Simulation summary

Calculations on the (100) surface of SrO3 (Aea2) (11.7 Å film) with HSE12 yield a computed direct band gap of 5.073 eV.